| Crystal | Case | Method | Remark | Calculated E_gap [eV] |
|---|---|---|---|---|
| antiparallel bilayer of boron phosphide in Ab Cb stacking | sites labeled bottom to top, uppercase for anions and lowercase for cations | DFT (LDA) | not checked against measurements | 0.27 |
| a bilayer of GaSe-type Ga2SSe (S-Ga-Ga-Se from the bottom) on PtSe2 in AbC AbbA stacking | sites lettered from the bottom, anions in capitals, strained to a common lattice | HSE06 on r2SCAN+rVV10 geometries | not checked against measurements | 1.94 |